r²SCAN+rVV10 gives monoclinic Ni₂IrTe₆ (C2/m) an elastic constant (C44) of 21.5 GPa, an elastic constant (C55) of 23.1 GPa, an elastic constant (C66) of 43.5 GPa, an elastic constant (C15) of 16.1 GPa, an elastic constant (C25) of -9.3 GPa and an elastic constant (C35) of 5.4 GPa.
r²SCAN+rVV10 gives tetragonal CdTl₂SnPo₄ (I4̄2m) a hole mass (in the ab plane) of 0.27 m_e and a hole mass (along c) of 1.2 m_e.
r²SCAN+U shifted to the HSE06 gap predicts that monoclinic Rb₂KUO₄ (C2/m) has an onset of direct absorption at 1 per μm of 4.74 eV, a calculated onset above band gap of 1.10 eV, an onset of direct absorption at 10 per μm of 5.64 eV, a direct absorption at 589 nm of 0.00 per μm and an efficiency of an ideal solar cell 0.5 μm thick by direct absorption of 0.0 %.
DFT-r2SCAN predicts that monoclinic NaBaB₅O₉ (P2₁/c) has a volume of 11.7 Å³ per atom.